Simulation summary

Ni₂Cu₂In₅Bi (space group P3m1, #156), on the lattice of Ni2Ag2In5Bi by DFT-r2SCAN → ⟨dNN⟩ 2.705 Å, mean distance between the copper site and the 11 closest atoms 2.900 Å
Fe₃PdNi₁₂ (space group P4/mmm, #123), +3% shear strain between [001] and [110] by DFT-PBEsol → ⟨dNN⟩ 2.430 Å, shortest Ni–X distance (X in the first shell) 2.407 Å, first-shell Ni bond distance (max.) 2.592 Å
Sc₂Ir₂Zn (space group Immm, #71), on the lattice of Sc2Co2Zn by DFT-r2SCAN → ⟨dNN⟩ 2.502 Å, average distance from the Ir site to its first coordination shell 2.416 Å
Rh5AgP (space group P4/mmm), on the lattice of Pd5AgP by DFT-r2SCAN → ⟨dNN⟩ 2.511 Å, average distance from the Rh site to its first coordination shell 2.664 Å
ScCo₂Ga (space group Cmcm, #63), on the lattice of ScPt2Ga by DFT-PBEsol → ⟨dNN⟩ 2.576 Å, mean distance between the cobalt site and the 9 closest atoms 2.786 Å
VRu₈ (space group I4/mmm, #139), on the lattice of VNi8 by DFT-r2SCAN → ⟨dNN⟩ 2.459 Å, mean distance between the ruthenium site and the 12 closest atoms 2.469 Å
Cd3HgS2Se2 (space group R3m), +1.6% biaxial strain in the (11-20) plane, other dimensions held by DFT-HSE06 → ⟨dNN⟩ 2.618 Å, shortest Cd–X distance (X in the first shell) 2.582 Å, first-shell Cd bond distance (max.) 2.698 Å
Hf₄C₂AsSe (space group P-6m2, #187), -2.25% biaxial strain in the (0001) plane, other dimensions held by DFT-r2SCAN → ⟨dNN⟩ 2.384 Å, shortest Se–X distance (X in the first shell) 2.719 Å, first-shell Se bond distance (max.) 2.719 Å
WHfS2Te2 (space group P-3m1), -1.5% biaxial strain in the (0001) plane, other dimensions held by r2SCAN+D3(BJ) → ⟨dNN⟩ 2.667 Å, shortest Hf–X distance (X in the first shell) 2.906 Å, first-shell Hf bond distance (max.) 2.906 Å
Zn₃GaFeO₆ (space group R3m, #160), on the lattice of Zn3InFeO6 by DFT-PBEsol → ⟨dNN⟩ 1.973 Å, mean distance between the gallium site and the 6 closest atoms 2.111 Å
W7Co6 (space group R-3m), +2.4% biaxial strain in the (10-10) plane, other dimensions held by DFT-r2SCAN → ⟨dNN⟩ 2.505 Å, shortest Co–X distance (X in the first shell) 2.355 Å, first-shell Co bond distance (max.) 2.983 Å
ZnTl₃AsSe₄ (space group P1, #1), +1% biaxial strain in the (001) plane, other dimensions held by DFT-HSE06 → ⟨dNN⟩ 2.569 Å, shortest Tl–X distance (X in the first shell) 2.658 Å, first-shell Tl bond distance (max.) 2.721 Å
Fe₂PtPd₃Ir₂ (space group Pmmm, #47), on the lattice of Fe2PtPd3Ni2 by DFT-r2SCAN → ⟨dNN⟩ 2.645 Å, mean distance between the iridium site and the 12 closest atoms 2.664 Å
KGaBr6 (space group P1), on the lattice of RbGaBr6 by DFT-r2SCAN → ⟨dNN⟩ 2.505 Å, mean distance between the potassium site and the 10 closest atoms 3.684 Å
Pd₅Ag₂Se (space group I4mm, #107) by DFT-PBEsol (remark: doubtful) → ⟨dNN⟩ 2.502 Å, unit-cell parameter c 5.555 Å
Cs₄CdZnSn₂ (space group C2/m, #12), on the lattice of Rb4CdZnSn2 by DFT-PBEsol → ⟨dNN⟩ 3.211 Å, mean distance between the cesium site and the 15 closest atoms 4.087 Å
Au₃Ag₄Cu₂Bi₃ (space group P3m1, #156), on the lattice of Au3Ag4Cu2Sn3 by DFT-r2SCAN → ⟨dNN⟩ 2.761 Å, mean distance between the bismuth site and the 12 closest atoms 3.056 Å
Zr2NiSbP (space group P63/mmc), on the lattice of Zr2NiAsP by DFT-r2SCAN → ⟨dNN⟩ 2.527 Å, mean distance between the antimony site and the 6 closest atoms 2.782 Å
Y₆ScInN₈ (space group P2/m, #10), -1.5% biaxial strain in the (100) plane, other dimensions held by DFT-r2SCAN → ⟨dNN⟩ 2.363 Å, shortest Sc–X distance (X in the first shell) 2.299 Å, first-shell Sc bond distance (max.) 2.352 Å
KC₂N₂I (space group C2/m, #12), +2% uniaxial strain along [010], other dimensions held by DFT-r2SCAN → ⟨dNN⟩ 1.635 Å, shortest K–X distance (X in the first shell) 2.854 Å, first-shell K bond distance (max.) 2.933 Å
LaZn₂GaAl (space group Imm2, #44), +1% biaxial strain in the (001) plane, other dimensions held by DFT-r2SCAN → ⟨dNN⟩ 2.682 Å, shortest Al–X distance (X in the first shell) 2.570 Å, first-shell Al bond distance (max.) 2.623 Å
HfTiS₃Se (space group Cm, #8), +1.8% shear strain between [001] and [010] by HSE06+D3 → ⟨dNN⟩ 2.460 Å, shortest Ti–X distance (X in the first shell) 2.424 Å, first-shell Ti bond distance (max.) 2.578 Å
Ba3Cu (space group Cmmm), on the lattice of Ba3Ni by DFT-r2SCAN → ⟨dNN⟩ 3.150 Å, mean distance between the copper site and the 6 closest atoms 3.156 Å
ordered In₀.₄Ga₀.₆As (space group Imm2, #44), +3% biaxial strain in the (001) plane, other dimensions held by DFT-r2SCAN → ⟨dNN⟩ 2.533 Å, shortest As–X distance (X in the first shell) 2.501 Å, first-shell As bond distance (max.) 2.691 Å